DFT results

Calculations on Sn at the Rh(111)/TaN(0001) coincidence interface with Ta-terminated WC-type TaN (substituting at the most open Rh lattice site, areal density one solute per 1.00 nm², 16:13 cell matching, rotation angle 13.9°, TaN in-plane strains of 1.5% and 1.5%) with DFT-r2SCAN (remark: not checked against measurements; an idealized interface, with no sites tried inside the TaN) yield a segregation energy relative to a substitutional site in bulk Rh (negative = favorable segregation) of 0.81 eV.

With RPBE, we obtain for Mo at the Rh/TiN coincidence phase boundary with (111) planes facing each other and N-terminated TiN (1.00 nm² of interface per solute atom, surface cell ratio 16:13, relative rotation 13.9°, residual TiN strain -0.4% / -0.4%) (remark: not checked against measurements; an idealized interface, with no sites tried inside the TiN) a lowest segregation energy, referenced to a substitutional site in bulk Rh (negative values favour segregation) of -0.47 eV.

Calculations on Rh (fcc) sigma-3 (112)[1-10] symmetric tilt grain boundary containing Pt (one solute per 0.71 nm² of boundary area) with DFT-r2SCAN (remark: this method missed its lab check) yield a lowest segregation energy, referenced to a substitutional site in bulk Rh (negative values favour segregation) of -0.11 eV.